Computed values

r2SCAN predicts that Co4 Ir3 (No. 160) (-2% strain applied along the [1$\bar{1}$00] axis) has a DOS within ~0.2 eV of E$_F$ of 0.917 states/eV per atom, a spin polarization around the Fermi energy of -38.44 % and a max. atomic spin moment m$_s$ of 2.015 μ_B.
MVS gives Se4 V5 (No. 87) (biaxial ε$_∥$ = +2.25%, (001) plane) (remark: doubtful: the average over energy may be far from the value at the Fermi level itself, and can even change the other way) a DOS within ~0.2 eV of E$_F$ of 0.714 states/eV per atom.
rSCAN predicts that Ag2 Pd5 Te1 (No. 107) ([001] axis strained by +2.4%, remaining dimensions unchanged) has a DOS within ~0.2 eV of E$_F$ of 0.429 states/eV per atom.
LDA gives Co1 Sn1 Ta1 (No. 189) (remark: doubtful: the average over energy may be far from the value at the Fermi level itself, and can even change the other way) a DOS within ~0.2 eV of E$_F$ of 0.701 states/eV per atom.